isotropic Eliashberg theory in PBEsol gives Hg2AgSc (Fm-3m, no. 225) a superconducting temperature by isotropic Eliashberg theory of 0.5 K.
DFT (r2SCAN) predicts that Hf3C (P6_3/mmc, no. 194) has a formation energy of -0.53 eV/atom.
DFT (r2SCAN) predicts that K2GeSi3O9 (P6_3/m, no. 176) has a density of 3.33 g/cm³, an energy above competing phases of -22 meV/atom and a cohesive energy of 5.67 eV/atom.
DFT (r2SCAN) gives AlLiC (P6_3mc, no. 186) a volume of 9.8 Å³/atom.